Simulation summary

[r²SCAN shifted to the HSE06 gap] monoclinic Sn2BaO3 (space group C2): refractive index at 589 nm (along b) = 2.37, refractive index at 589 nm (at 21° from c) = 2.41, refractive index at 589 nm (at 23° from a) = 2.49
[r²SCAN+rVV10 shifted to the HSE06 gap] triclinic C21H13NOS2 (space group P-1): refractive index at 589 nm (at 24° from a) = 1.74, refractive index at 589 nm (at 30° from c) = 2.40, refractive index at 589 nm (at 32° from b) = 2.72
[r²SCAN+rVV10 shifted to the HSE06 gap] monoclinic InSeS (space group P21/c): refractive index at 589 nm (at 10° from c) = 2.87, refractive index at 589 nm (along b) = 2.95, refractive index at 589 nm (at 12° from a) = 3.14
[r²SCAN shifted to the HSE06 gap+SOC] Bi2CuAlS5 (space group Cmc21): refractive index at 589 nm (along a) = 3.72, refractive index at 589 nm (along b) = 3.67, refractive index at 589 nm (along c) = 3.91
[r²SCAN shifted to the HSE06 gap] LiTl2VO4 (space group Cmc21): refractive index at 589 nm (along a) = 2.22, refractive index at 589 nm (along b) = 2.26, refractive index at 589 nm (along c) = 2.27
[r²SCAN+rVV10 shifted to the HSE06 gap] Rb2KBi (space group P63/mmc): refractive index at 589 nm (across c) = 2.53, refractive index at 589 nm (along c) = 2.39
[r²SCAN shifted to the HSE06 gap] monoclinic SnTiSr2O6 (space group C2/m): refractive index at 589 nm (along b) = 2.08, refractive index at 589 nm (nearly perpendicular to the bc plane) = 2.09, refractive index at 589 nm (at 6° from c) = 2.10
[r²SCAN+rVV10 shifted to the HSE06 gap] triclinic C12H11NO3S2 (space group P-1): refractive index at 589 nm (at 52° from c) = 1.79, refractive index at 589 nm (at 32° from a) = 2.73, refractive index at 589 nm (at 37° from b) = 2.93